{"formula": "SrRu₂GeAs", "sg": "I4mm, No. 107", "case": "(001) biaxial strain, ε = +1%", "xc": "HISS", "volume per atom [A^3/atom]": 19}
{"formula": "CaLaPdZn2", "sg": "C2", "xc": "PBEsol", "theoretical band gap [eV]": 0.0}
{"formula": "Mg6InSn", "sg": "P4/mmm", "xc": "r2SCAN", "DOS within ~0.2 eV of E_F [states/eV per atom]": 0.399}
{"formula": "Ti₃HfC₂N₂", "sg": "Cmmm, No. 65", "xc": "MACE-MPA-0 (machine-learned potential)", "lowest zone-centre optic mode frequency (negative when imaginary) [cm⁻¹]": 126.5}
{"formula": "Eu3Bi2", "sg": "P-3m1", "xc": "SevenNet-0 (machine-learned potential)", "volume per atom [A^3/atom]": 38}
{"formula": "Sc₂P", "sg": "P4/nmm, No. 129", "xc": "vdW-DF-cx", "volume per atom [A^3/atom]": 18}
{"formula": "ordered Mo₀.₅W₀.₅S₃", "sg": "C2/m, No. 12", "xc": "GFN1-xTB (tight binding)", "polycrystalline shear wave velocity [km/s]": 2.914, "Debye temperature Θ_D from the average sound velocity [K]": 358.8}
{"formula": "In₅GaAs₆", "sg": "P4̄m2, No. 115", "case": "fixed In₅GaP₆ cell", "xc": "HSE06", "theoretical direct gap E_g,dir [eV]": 1.131}